{"compound": "ZrSrO₃", "space_group": "Cmcm", "system": "[100], [001] shear strain component = +1.8%", "method": "HSE06", "average nearest-neighbor distance ⟨dNN⟩ [Å]": 2.189, "min. O–1NN distance [Å]": 2.088, "maximum first-shell bond length around oxygen [Å]": 2.098}
{"compound": "Ga₂Ir₂Fe₂TiZr", "space_group": "P-4m2", "method": "PBEsol", "electronic density of states near the Fermi level (within about 0.2 eV) [states/eV per atom]": 0.193}
{"compound": "ZnPt₄Hf₂Mg", "space_group": "R-3m", "method": "MS-PBEl", "calculated band gap [eV]": 0.00}
{"compound": "Sc₆SiTe₄S", "space_group": "C2/m", "method": "HSE06", "ΔEf [eV/atom]": -1.36}
{"compound": "Ti₃Hf₃Y₄O₁₈", "space_group": "Cm", "method": "r²SCAN", "remark": "doubtful", "orientationally averaged effective hole mass (harmonic average) [m₀]": 1.424}
{"compound": "PtCo₅Mn₂", "space_group": "P4mm", "system": "+3% isotropic strain within the (110) plane", "method": "PBEsol", "cell volume per atom [Å^3/atom]": 12.0}
{"compound": "CdAg₂GeTe₃S", "space_group": "P1", "system": "P1 ordering, 50% unlike pairs", "method": "PET-OMat-S (machine-learned potential)", "ΔEf [eV/atom]": -0.21}
{"compound": "Pb₂Sn₂SSe₃", "space_group": "P3m1", "system": "at a pressure of 1.5 GPa", "method": "evGW0@r²SCAN", "calculated smallest direct gap [eV]": 0.969}
{"compound": "Cu₃Au", "space_group": "P4/nmm", "method": "TM", "remark": "doubtful: it includes the strain energy of another functional's geometry", "ΔEf [eV/atom]": 0.02, "measured": "Cu3Au (phase not stated): formation enthalpy = -6.84 kcal/mol (298.15 K)"}
{"compound": "Al₂MgGeN₄", "space_group": "I-42m", "method": "HSE06", "c33 [GPa]": 255.8, "c44 [GPa]": 170.8, "Poisson's ratio (Hill)": 0.260, "isotropic aggregate VP [km/s]": 9.318, "aggregate shear-wave velocity VS [km/s]": 5.307, "Debye temperature from elastic constants [K]": 789.9}
{"compound": "C₁₂H₁₀N₂Te₂", "space_group": "P1", "method": "MN15", "calculated band gap [eV]": 4.06}
{"compound": "Zn₃CoEu", "space_group": "Pm-3m", "method": "PBEsol", "crystallographic density Dx [g cm⁻³]": 7.208, "average nearest-neighbor distance ⟨dNN⟩ [Å]": 2.460, "lattice constant a [Å]": 4.543, "⟨d⟩ from the Eu site to its 12 NNs [Å]": 3.213}
{"compound": "GaLaBi₂O₆", "space_group": "R3", "system": "at the lattice parameters of Bi₂LaAlO₆", "method": "r²SCAN", "optical transition energy (median) [eV]": 6.591}
{"compound": "Nb4Ta3Mo2", "space_group": "P-3m1", "system": "at 8 GPa", "method": "r²SCAN", "cell volume per atom [Å^3/atom]": 16.8}
{"compound": "AlGaCaSe₃Te", "space_group": "P1", "method": "N12", "electron band mass [m₀]": 0.29}
{"compound": "ZnBi2", "space_group": "P6/mmm", "method": "r²SCAN+D3(BJ)", "cell volume per atom [Å^3/atom]": 28.0}
{"compound": "Mn₂N", "space_group": "P-31m", "system": "two-up, one-down spin sequence", "method": "PBEsol", "net spin moment [μ_B/atom]": 0.40}
{"compound": "WLi₈Se₃O₁₆", "space_group": "P2", "method": "LDA", "cell volume per atom [Å^3/atom]": 9.7}
{"compound": "Co₃AsO₈", "space_group": "R-3m", "system": "at a pressure of 20 GPa", "method": "r²SCAN", "net spin moment [μ_B/atom]": 0.17}
{"compound": "SrAuBi", "space_group": "P-6m2", "method": "HSE06", "c13 [GPa]": 11.55, "c33 [GPa]": 65.01, "c44 [GPa]": 12.19, "Poisson's ratio (Hill)": 0.306, "isotropic aggregate VP [km/s]": 2.851, "aggregate shear-wave velocity VS [km/s]": 1.508}
{"compound": "AlKSe₂", "space_group": "I4/mcm", "system": "-2.4% isotropic strain within the (001) plane", "method": "revTPSS", "E_onset (α = 10 μm⁻¹) [eV]": 3.903, "spectral reflectance at 589 nm [%]": 17.96, "589 nm refractive index": 2.471, "imaginary part of the refractive index at 589 nm": 0.000, "193 nm refractive index": 2.089, "imaginary part of the refractive index at 193 nm": 2.136}
{"compound": "TiZrSr₂O₆", "space_group": "P4/mmm", "system": "at the lattice parameters of Ca₂ZrTiO₆", "method": "r²SCAN", "remark": "doubtful", "orientationally averaged effective hole mass (harmonic average) [m₀]": 1.248}
{"compound": "RhMnO₄", "space_group": "P2₁", "method": "rVV10", "calculated band gap [eV]": 0.00}
{"compound": "half-Heusler TiPtSn", "space_group": "F-43m", "method": "MACE-MPA-0 (machine-learned potential)", "incompressibility [GPa]": 132}
{"compound": "AlSiO3", "space_group": "P-31m", "system": "+0.5% biaxial strain in the (0001) plane", "method": "HSE06", "cell volume per atom [Å^3/atom]": 10.8}
{"compound": "CuBSSe", "space_group": "Cc", "method": "HSE06", "ΔEf [eV/atom]": -0.34}
{"compound": "Cd₄S₃Te", "space_group": "Pm", "method": "PET-OMat-S (machine-learned potential)", "frequency of the lowest Γ-point optical mode (negative values denote imaginary frequencies) [1/cm]": 30.44}
{"compound": "chalcopyrite AgAlSe2", "space_group": "I-42d", "system": "-1% uniaxial strain along [001]", "method": "HSE03", "E_onset (α = 10 μm⁻¹) [eV]": 3.604, "spectral reflectance at 589 nm [%]": 20.51, "589 nm refractive index": 2.655, "imaginary part of the refractive index at 589 nm": 0.009, "193 nm refractive index": 2.368, "imaginary part of the refractive index at 193 nm": 1.480, "measured": "unstrained AgAlSe2 (chalcopyrite, I-42d): refractive index = 2.47"}
{"compound": "C40 CrSi2", "space_group": "P6222", "system": "-1.5% biaxial strain in the (0001) plane", "method": "HSE06", "(0001) out-of-plane strain [%]": 0.809}
{"compound": "Te3As4", "space_group": "R-3m", "method": "rev-vdW-DF2", "ΔEf [eV/atom]": 0.01}
{"compound": "Al₂Co₂RhRuTi₂", "space_group": "P-4m2", "method": "TM", "net spin moment [μ_B/atom]": 0.12}
{"compound": "GeS₂", "space_group": "I-42d", "system": "biaxially strained by +2% in the (100) plane, cell otherwise fixed", "method": "r²SCAN", "remark": "doubtful", "orientationally averaged effective hole mass (harmonic average) [m₀]": 1.396}